formula	functional	length of the breaking Hf-N bond in the transition state [Å]	ν‡ (magnitude of the imaginary frequency, fixed slab) [cm-1]	q$_{ads}$(TS), net Bader charge [e]	ZPVE correction to the forward barrier height [eV]
Hf(NH$_{3}$)I$_{2}$* → HfI$_{2}$* + NH$_{3}$* on Hf/N-terminated HfN(100)	rev-vdW-DF2	2.74	146	-0.19	-0.04